First-principles data

[GGA-PBEsol] Fe2CoPt (space group I-4m2), (100) surface, 7.2 Å film: work function = 4.71 eV
[HSE] WMo2O6(001) slab (space group No. 136), 12.1 Å thick film: work function = 3.43 eV
[HSEsol] AuCu2Sn4, (0001) film, about 9 Å thick (on the ordered crystal's own axes), with In for the outermost Sn (remark: doubtful): work function = 3.85 eV
[r²SCAN] Mg2Ag3In(11-20) slab (space group No. 164), 9.4 Å thick film: work function = 4.10 eV
[HSE] Zr4CoPt(101) slab (space group No. 124), 8.3 Å thick film: work function = 3.56 eV
[r2SCAN+SOC] TiMoGe4 (space group F222), (110) surface, 6.4 Å film: work function = 4.49 eV
[SOGGA] CoNi5Zn6(010) slab (space group No. 65), 5.8 Å thick film: work function = 4.69 eV
[GGA-PBEsol] MoCo2Pt, (100) film, ~7 Å thick, outermost Co replaced by Rh: work function = 5.07 eV
[r2SCAN-L] Ti3Ir2NiIn2Al(010) slab (space group No. 38), 6.3 Å thick film: work function = 4.39 eV
[HSE] CoNi3Al3 (space group Imm2), (100) surface, 4.0 Å film (remark: doubtful: the cells may be in different spin or electronic states, so their differences needn't come from the stated change): work function = 4.30 eV
[optB88-vdW] NbCrN (space group P4/nmm), (110) surface, 10.6 Å film: work function = 3.72 eV
[vdW-DF2] YPdGa2(010) slab (space group No. 63), 5.0 Å thick film: work function = 3.15 eV